| Compound | Symmetry | Case | Theory | Remark | Result |
|---|---|---|---|---|---|
| B19 MoIr | Pmma | - | RPBE | not checked against measurements | ρλ along the a axis at constant λ 6.47 ×10⁻¹⁶ Ω m²; ρ₀λ product along b (constant mean free path approximation) 6.28 ×10⁻¹⁶ Ω m²; ρ₀λ product along c (constant mean free path approximation) 8.55 ×10⁻¹⁶ Ω m²; orientation-averaged ρ₀λ figure of merit in the constant-mean-free-path approximation 6.96 ×10⁻¹⁶ Ω m² |
| SrCu₂Ga | R3̄m | DFT-r2SCAN optimised crystal structure | DFT (PBEsol) | - | ρλ along the a axis at constant λ 9.19 ×10⁻¹⁶ Ω m²; ρ₀λ product along c (constant mean free path approximation) 34.4 ×10⁻¹⁶ Ω m²; resistivity × mean free path (constant MFP, based on direction-averaged conductivity) 12.2 ×10⁻¹⁶ Ω m² |
| CaZn₂Al₂ | I4/mmm | - | TASK | not checked against measurements | ρλ along the a axis at constant λ 11.5 ×10⁻¹⁶ Ω m²; ρ₀λ product along c (constant mean free path approximation) 13.0 ×10⁻¹⁶ Ω m²; orientation-averaged ρ₀λ figure of merit in the constant-mean-free-path approximation 12.0 ×10⁻¹⁶ Ω m² |
| SrAu₅ | P6/mmm | - | TASK | not checked against measurements | ρλ along the a axis at constant λ 15.8 ×10⁻¹⁶ Ω m²; ρ₀λ product along c (constant mean free path approximation) 8.37 ×10⁻¹⁶ Ω m²; orientation-averaged ρ₀λ figure of merit in the constant-mean-free-path approximation 12.2 ×10⁻¹⁶ Ω m² |
| In₅Bi₃ | I4/mcm | DFT-r2SCAN optimised crystal structure | DFT (r2SCAN) | without dispersion, so weakly bound layers or chains may lie too far apart | ρλ along the a axis at constant λ 17.3 ×10⁻¹⁶ Ω m²; ρ₀λ product along c (constant mean free path approximation) 23.3 ×10⁻¹⁶ Ω m²; resistivity × mean free path (constant MFP, based on direction-averaged conductivity) 18.9 ×10⁻¹⁶ Ω m² |
| ScNiSn | P-62m | r2SCAN structure | LAK | - | ρλ along the a axis at constant λ 202 ×10⁻¹⁶ Ω m²; ρ₀λ product along c (constant mean free path approximation) 9.94 ×10⁻¹⁶ Ω m²; resistivity × mean free path (constant MFP, based on direction-averaged conductivity) 27.1 ×10⁻¹⁶ Ω m² |
| V3CAs | Cmcm | r2SCAN structure, axes a < c < b | DFT (r2SCAN) | - | ρλ along the a axis at constant λ 10.9 ×10⁻¹⁶ Ω m²; ρ₀λ product along b (constant mean free path approximation) 17.3 ×10⁻¹⁶ Ω m²; ρ₀λ product along c (constant mean free path approximation) 11.0 ×10⁻¹⁶ Ω m²; resistivity × mean free path (constant MFP, based on direction-averaged conductivity) 12.5 ×10⁻¹⁶ Ω m² |
| ScRh₃B | Pm3̄m | DFT-r2SCAN optimised crystal structure | hybrid DFT (HSE06) | - | ρλ at constant λ 14.0 ×10⁻¹⁶ Ω m² |
| Mg3Au | P-3c1 | r2SCAN structure | DFT (PBEsol) | - | ρλ along the a axis at constant λ 14.3 ×10⁻¹⁶ Ω m²; ρ₀λ product along c (constant mean free path approximation) 20.1 ×10⁻¹⁶ Ω m²; resistivity × mean free path (constant MFP, based on direction-averaged conductivity) 15.8 ×10⁻¹⁶ Ω m² |
| Hf₂InC MAX phase | - | DFT-r2SCAN optimised crystal structure | DFT (r2SCAN) | - | ρλ along the a axis at constant λ 15.2 ×10⁻¹⁶ Ω m²; ρ₀λ product along c (constant mean free path approximation) 64.3 ×10⁻¹⁶ Ω m²; resistivity × mean free path (constant MFP, based on direction-averaged conductivity) 20.4 ×10⁻¹⁶ Ω m² |
| D023 Pd₃In | - | DFT-r2SCAN optimised crystal structure | DFT (r2SCAN) | - | ρλ along the a axis at constant λ 29.4 ×10⁻¹⁶ Ω m²; ρ₀λ product along c (constant mean free path approximation) 35.1 ×10⁻¹⁶ Ω m²; resistivity × mean free path (constant MFP, based on direction-averaged conductivity) 31.1 ×10⁻¹⁶ Ω m² |
| La₂PBr₂ | P3̄m1 | DFT-r2SCAN optimised crystal structure | r2SCAN with spin–orbit coupling | without dispersion, so weakly bound layers or chains may lie too far apart | ρλ along the a axis at constant λ 23.1 ×10⁻¹⁶ Ω m²; ρ₀λ product along c (constant mean free path approximation) 2530 ×10⁻¹⁶ Ω m²; resistivity × mean free path (constant MFP, based on direction-averaged conductivity) 34.5 ×10⁻¹⁶ Ω m² |
| C14 SrMg₂ | P6₃/mmc | DFT-r2SCAN optimised crystal structure | hybrid DFT (HSE06) | - | ρλ along the a axis at constant λ 19.6 ×10⁻¹⁶ Ω m²; ρ₀λ product along c (constant mean free path approximation) 21.7 ×10⁻¹⁶ Ω m²; resistivity × mean free path (constant MFP, based on direction-averaged conductivity) 20.3 ×10⁻¹⁶ Ω m² |
| CuAuSn | I4/mmm | DFT-r2SCAN optimised crystal structure | DFT (r2SCAN) | - | ρλ along the a axis at constant λ 9.41 ×10⁻¹⁶ Ω m²; ρ₀λ product along c (constant mean free path approximation) 15.9 ×10⁻¹⁶ Ω m²; resistivity × mean free path (constant MFP, based on direction-averaged conductivity) 10.9 ×10⁻¹⁶ Ω m² |
| ScPdGa | Pnma | at the r2SCAN equilibrium geometry, lattice constants ordered b < a < c | DFT (r2SCAN) | - | ρλ along the a axis at constant λ 9.44 ×10⁻¹⁶ Ω m²; ρ₀λ product along b (constant mean free path approximation) 13.6 ×10⁻¹⁶ Ω m²; ρ₀λ product along c (constant mean free path approximation) 20.8 ×10⁻¹⁶ Ω m²; resistivity × mean free path (constant MFP, based on direction-averaged conductivity) 13.2 ×10⁻¹⁶ Ω m² |
| B2 YAg | - | DFT-r2SCAN optimised crystal structure | r2SCAN with spin–orbit coupling | - | ρλ at constant λ 12.6 ×10⁻¹⁶ Ω m² |